DFT results

With LDA, we obtain for a Fe atom occupying an Ir lattice site (Fe_Ir) in Sr3CdIrO6 (R-3c) (1 out of 4) an energy of substitution of -1.60 eV.
With MACE-MPA-0 (machine-learned potential), we obtain for an In atom occupying a Sn lattice site (In_Sn) in NbSnTe4 (P2/m) (1 out of 4) (remark: doubtful: it includes the strain energy of another functional's geometry) an energy of substitution of -0.01 eV.
Calculations on In substituting for Si in Cu2HgSiSe4 (I-4) (1 in 4) with LDA (remark: doubtful: it includes the strain energy of another functional's geometry) yield an energy of substitution of -0.05 eV.
Calculations on a Cu atom occupying a Zn lattice site (Cu_Zn) (site 1 of 3) in Hg2Zn3S2Te3 (Cm) (1 out of 9) with PBEsol yield an energy of substitution of 0.78 eV.
Calculations on an In atom occupying a Mo lattice site (In_Mo) (site 1 of 3) in NbMo3S8 (Pmm2) (1 out of 6) with LDA (remark: doubtful: it includes the strain energy of another functional's geometry) yield an energy of substitution of 5.51 eV.
Calculations on an As atom occupying a S lattice site (As_S) in PaSO (F-43m) (1 out of 8) with r2SCAN+SOC yield an energy of substitution of 2.04 eV.
With PBEsol, we obtain for a Sb atom occupying a Se lattice site (Sb_Se) (next to 2 Mo and 1 W) in a sheet of W2MoS4Se2 (1 out of 6) an energy of substitution of 2.16 eV.
Calculations on a Sn atom occupying a Sb lattice site (Sn_Sb) in Ge2SbGaTe4Se (P3m1) (1 out of 4) with r2SCAN (remark: doubtful: it includes the strain energy of another functional's geometry) yield an energy of substitution of -0.20 eV.
With MACE-MPA-0 (machine-learned potential), we obtain for a C atom occupying a N lattice site (C_N) (site 1 of 4) in Mg2GeSiN4 (Pc) (1 out of 16) an energy of substitution of 3.11 eV.
With vdW-DF-cx, we obtain for a Si atom occupying a P lattice site (Si_P) (next to 4 Al) in ordered Ga0.2Al0.8P (I-4) (1 out of 15) (remark: doubtful: it includes the strain energy of another functional's geometry) an energy of substitution of 2.68 eV.
Calculations on a Bi atom occupying a Si lattice site (Bi_Si) (next to 4 Si) in ordered Sn0.25Ge0.125Si0.625 (R3m) (1 out of 20) with PET-OMat-S (machine-learned potential) yield an energy of substitution of 1.02 eV.
Calculations on a Cl atom occupying an O lattice site (Cl_O) (next to 4 Y) in LaYO3 (P-3m1) (1 out of 18) with LDA yield an energy of substitution of 4.95 eV.
With PBE, we obtain for a Sc atom occupying an In lattice site (Sc_In) in InGaAl2N4 (R3m) (1 out of 4) an energy of substitution of -3.79 eV.
With PBEsol, we obtain for a Zr atom occupying a Ti lattice site (Zr_Ti) in Ta3TiC4 (P4/mmm) (1 out of 4) an energy of substitution of 0.27 eV.
With r2SCAN, we obtain for Ti substituting for Hf (3-fold site) in Hf8C5 (R-3m) (1 in 16) an energy of substitution of 0.10 eV.
Calculations on a Se atom occupying an As lattice site (Se_As) in Tl3AsS3 (R3m) (1 out of 4) with PBEsol yield an energy of substitution of 1.32 eV.